First-principles data

| Compound | Symmetry | Method | B0 [GPa] |
|---|---|---|---|
| rhombohedral ordered HgTe₀.₂Se₀.₈ | R3m, #160 | r2SCAN+rVV10 | 51 |
| rhombohedral KDyS₂ | R-3m, #166 | r2SCAN+rVV10 | 50 |
| Ba2PdSi | R3m | r2SCAN+rVV10 | 18 |
| Zr3Cu4Ga4 | Immm | r2SCAN | 135 |
| tetragonal ScAg₄ | I4/m, #87 | r2SCAN | 103 |
| triclinic lithium samarium tungstate (LiSmW₂O₈) | P-1, #2 | r2SCAN | 89 |
| monoclinic Mo₇CS₁₆ | Cm, #8 | r2SCAN+D4 | 50 |
| Cd4BeS5 | I-4 | r2SCAN+rVV10 | 69 |
| ZrMoSi | Pnma | r2SCAN | 187 |
| tetragonal TlCl₂ | I4₁/a, #88 | r2SCAN+rVV10 | 20 |
| tetragonal Ca₃YPd₄ | P4/mmm, #123 | r2SCAN | 65 |
| monoclinic yttrium pyrogermanate (Y₂Ge₂O₇) | P2₁/m, #11 | r2SCAN | 102 |
| monoclinic WGa₁₅Si₈Te₈ | C2, #5 | r2SCAN+rVV10 | 60 |
| rhombohedral Sb₃AsTe₃ | R-3m, #166 | r2SCAN+rVV10 | 36 |
| orthorhombic CaYHfCu₄Ge₄ | Imm2, #44 | r2SCAN | 107 |
| monoclinic Rb₃BAs₂ | C2/c, #15 | r2SCAN | 17 |
| cubic ordered In₀.₂₅Al₀.₇₅Sb | P-43m, #215 | r2SCAN+rVV10 | 54 |
| SnGeO4 | P-421m | r2SCAN | 224 |
| monoclinic TlNbO₄ | P2/c, #13 | r2SCAN | 150 |
| rhombohedral Ca₂Rh₃Sb | R-3m, #166 | r2SCAN | 118 |
| orthorhombic SrNi₂Ga₅ | Immm, #71 | r2SCAN | 80 |
| SrTi7Co16Ge8 | Fm-3m | r2SCAN | 178 |
| La5Pb2As | Pbam | r2SCAN+rVV10 | 51 |
| orthorhombic MnPd₂Cu₅ | Pbam, #55 | r2SCAN | 157 |
| delafossite AgScO2 | R-3m | r2SCAN | 137 |
| orthorhombic LaMg₄Ni | Pmma, #51 | r2SCAN | 47 |
| rhombohedral Sc₂SiTe | R-3m, #166 | r2SCAN+rVV10 | 74 |
| rhombohedral CsHf₂(AsO₄)₃ | R-3c, #167 | r2SCAN | 94 |
| La2IrSi3 | P6/mmm | r2SCAN | 104 |
| tetragonal NaCd₂InTe₄ | I-42m, #121 | r2SCAN+rVV10 | 34 |
| tetragonal ordered CdTe₀.₇₅Se₀.₂₅ | I-42m, #121 | r2SCAN+rVV10 | 45 |
| orthorhombic Ca₁₁Cu₄In₉ | Cmmm, #65 | r2SCAN+rVV10 | 43 |